Simulation summary

| crystal | symmetry | case | functional | remark | result |
|---|---|---|---|---|---|
| unsupported 3-cation-layer (001) slab cleaved from ferroelectric o-HfO2 (Pca21) | - | polar axis c, 1×2 cell, with 1 × (O²⁻ added on the positive face and O²⁻ taken off on the negative face) per 52 Å² cell | HSE06 on r²SCAN+rVV10 geometries | not checked against measurements; it may have no barrier to the lower form; only metastable; the k-mesh can miss a band edge | electron affinity (from the bulk band edge, polarization's positive face) 3.29 eV; electron affinity (from the bulk band edge, polarization's negative face) 2.45 eV |
| the aqueous cleavage of the Si-O bond of Si(OH)3-OAs(OH)2 (a cluster model of arsenic-doped oxide) by HF with H3O⁺ | - | 3 further explicit waters, etchant at 1 mol/L, its parts already together, associative path | ωB97M-V/SMD//B3LYP-D4 | this method missed its lab check | Gibbs energy of the reactant complex relative to the separated reactants (25 °C) 15.4 kJ/mol; Gibbs energy of the first transition state relative to the separated reactants (Si-F forms and H transfer, 25 °C) 50.6 kJ/mol; Gibbs energy of the first intermediate relative to the separated reactants (adduct, 25 °C) 13.3 kJ/mol; Gibbs energy of the second transition state relative to the separated reactants (2 H transfers, 25 °C) 42.2 kJ/mol; Gibbs energy of the second intermediate relative to the separated reactants (adduct, 25 °C) 38.2 kJ/mol; Gibbs energy of the third intermediate relative to the separated reactants (adduct, 25 °C) 21.0 kJ/mol |
| gaseous Al(OAc)3 | - | name: tris(acetato)aluminium | ωB97M-V//ωB97X-D3(BJ) | the ion is at best metastable | C 2p share of the extra electron's orbital in the rearranged anion 49 %; O 2p share of the extra electron's orbital in the rearranged anion 27 %; C 2s share of the extra electron's orbital in the rearranged anion 7 %; H 1s share of the extra electron's orbital in the rearranged anion 6 %; Al 3p share of the extra electron's orbital in the rearranged anion 6 %; root-mean-square radius of the extra electron's orbital in the rearranged anion 1.6 Å |
| α-cristobalite SiO2(101) with 4.9 single silanols per nm² | - | C atom (bonded to 2 H, O and C; one of 5 alike) of intact adsorbed Nb(OEt)5, coverage 0.61 per nm² | HSE06 ΔSCF on r²SCAN+rVV10 geometries | not checked against measurements | core-level C 1s binding-energy shift (relative to C bonded to 2 H, O and C in gaseous Nb(OEt)5) -0.17 eV |
| *AlHBr → *AlH + *Br on Al3Ta(110) (Al-terminated) | - | - | rev-vdW-DF2 | - | Al-Br distance in the transition state (breaking bond) 3.65 Å; magnitude of the transition state's imaginary frequency (rigid slab) 34 cm-1; net Bader charge on the adsorbate in the transition state -1.07 e; zero-point correction to the forward barrier -0.04 eV |
| bixbyite indium oxide | Ia-3 | Si(In), on the 8a site with 6 O neighbours at a mean 2.18 Å, in the growth that favours it most, with chemical potentials relative to the elements of -3.03 eV for Si and -0.02 eV for In | r²SCAN with HSE06 band edges + a hydrogenic model with r²SCAN's band mass | not checked against measurements | formation energy with Fermi level at valence band top (charge 0) 1.34 eV |
| clean C54-TiSi2(001) surface | - | reaction Ru(tmm)(CO)3 → Ru(tmm)(CO)2* + CO* (Ru(tmm)(CO)3 = tricarbonyl(trimethylenemethane)ruthenium) at a full inhibitor layer of acetylacetone (enol) (bound by Hacac → C5H7O2* + H*; 2.6 per nm²), less one molecule per cell,, 1.57 nm² cell, gas at 10 Pa | transition-state theory on rev-vdW-DF2//r²SCAN+rVV10 | not checked against measurements; from a constrained structure, not a true saddle; the inhibitors move aside, over an unknown barrier; the slab has a lower form; with estimated vibrations | Arrhenius activation energy of the reaction from the adsorbed state (250 °C) 0.21 eV; log10 of the rate constant of the reaction from the adsorbed state in s⁻¹ (250 °C) 11.1; log10 of the forward rate per site in s⁻¹, ignoring the reverse reaction (250 °C) 4.2 |
| gaseous COBr⁺ | - | singlet, cation of: bromooxocarbon | ωB97X-D3(BJ) | - | Hirshfeld charge on the C atom 0.38 e; Hirshfeld charge on the O atom 0.07 e; Hirshfeld charge on the Br atom 0.54 e |
| aqueous conversion of [Cu(C3H2O4)2(H2O)]³⁻ (T-shaped, singlet, ligand bound by 2 carboxyl O) to [Cu(C3H2O4)2]³⁻ (tetrahedral, singlet, ligand bound by 4 carboxyl O) | - | balanced by liquid water; ligand, in any protonation state: malonate | PBE0-D3(BJ)/SMD//B3LYP-D4 with no outer waters | not checked against measurements | standard Gibbs energy change at 25 °C -1.9 kJ/mol |
| Mo(110) with a (2×1) overlayer of 0.5 ML O in threefold hollow sites | - | reaction Ru(dmbd)(CO)3 → Ru(dmbd)(CO)2* + CO* (Ru(dmbd)(CO)3 = tricarbonyl(2,3-dimethylbutadiene)ruthenium), 1.12 nm² cell | optB88-vdW//r²SCAN+rVV10 | r2SCAN+rVV10 missed its lab check on barriers; includes a rearrangement of the surface | activation barrier (from the adsorbed state) 0.22 eV |
| the aqueous cleavage of the Si-N bond of Si(NH2)F2-NH2 (a cluster model of silicon nitride) by HF2⁻ | - | 3 further explicit waters, etchant at 1 mol/L, associative path | ωB97M-V/SMD//B3LYP-D4 | this method missed its lab check | electronic energy of the reactant complex relative to the separated reactants -29.2 kJ/mol; electronic energy of the first transition state relative to the separated reactants (Si-F forms) -19.6 kJ/mol; electronic energy of the first intermediate relative to the separated reactants (adduct) -72.4 kJ/mol; electronic energy of the second transition state relative to the separated reactants (2 H transfers) -48.8 kJ/mol; electronic energy of the second intermediate relative to the separated reactants (adduct) -111.8 kJ/mol; electronic energy of the third transition state relative to the separated reactants (Si-F forms) -74.1 kJ/mol |
| aqueous C5H12NO2S⁺ | - | singlet, protonated at amine N and carboxyl O; ligand, in any protonation state: L-methioninate | B3LYP-D4/C-PCM with no outer waters | - | O-H bond length of the most positive H 0.977 Å; zero-point energy 471.0 kJ/mol |